We ran r²SCAN+rVV10 on the reaction SiH2Br2(g) → SiH2Br* + Br* (dissociative adsorption) at the two atoms of one dimer (bare Si and bare Si) on otherwise Cl-covered Si(001)-2×1 (2.36 nm² cell) and found that its Si-Si distance at the transition state (a bond that the reaction forms) is 2.88 Å, its saddle-point distance R(Br···Si) of the bond formed in the reaction is 2.41 Å and its TS bond length of the scissile Si-Br bond is 2.41 Å.